Simulation summary

Formula; Symmetry; Case; Theory; Remark; Ionization energy [eV]
MgCd2STe2; #44; (010) surface plane, film thickness 19.9 Å; r2SCAN+D4+SOC; -; 5.68
Mg2Cd2HgS5; #8; (010) surface plane, film thickness 6.1 Å; r2SCAN; -; 6.17
BaFeTeO6; #149; (11-20) surface plane, film thickness 10.2 Å; HISS; -; 8.42
Ba3ZnN2O; #123; (110) surface plane, film thickness 14.4 Å; TASK; -; 1.88
CdSnO3; Pnma; (100) surface, 8.4 Å film; r2SCAN; -; 6.68
SiTe; #36; 2D sheet, 1L; HSE06+D3; -; 4.87
BeZnS2; #122; (110) surface plane, film thickness 7.2 Å; PBEsol; -; 6.34
LuHOSe; #11; (010) surface plane, film thickness 7.8 Å; WC; -; 5.01
InGaPSb; Pmm2; (100) surface, 14.7 Å film; r2SCAN; -; 4.63
CaTiN2; Pmmn; (100) surface, 5.4 Å film; HSE06; -; 4.09
HgZn2S3; #44; (100) surface plane, film thickness 3.9 Å; LDA; -; 6.17
Ga2AlAsTe3; #8; (010) surface plane, film thickness 6.1 Å; r2SCAN; -; 4.76
SrAgCrTe3; P21/m; (010) surface, 8.4 Å film; PBEsol; -; 4.21
SiBiTe3; #148; 2D sheet, 2-layer stack; sX-LDA; -; 5.58
CaTiF6; #12; (100) surface plane, film thickness 8.2 Å; r2SCAN+rVV10; -; 10.01
RbReO4; I41/a; (001) surface, 9.7 Å film; BEEF-vdW; -; 7.86
β-AgGaO2; -; (100) surface plane, film thickness 5.5 Å; r2SCAN+rVV10; -; 5.89
Co2Ge3O8; C2/m; (100) surface, 9.5 Å film; HSE06; -; 5.94
LiCdPSe4; #82; (100) surface plane, film thickness 15.4 Å; r2SCAN+D3(BJ); -; 6.05
Mo2SSe2Te; -; 2D sheet; r2SCAN; doubtful; 5.59
InGaS2; #15; (010) surface plane, film thickness 11.9 Å; PBEsol; -; 5.60
Hf2TiS4Se2; -; neutral Se antisite on the S site (next to 2 Hf and 1 Ti) in a sheet, 27-atom supercell; HSE06; -; 6.29
Sn3TeSeS4; -; 2D sheet; PBEsol+D3(BJ); doubtful; 5.93
FrLuS2; R-3m; (11-20) surface, 7.9 Å film; mTASK; -; 4.10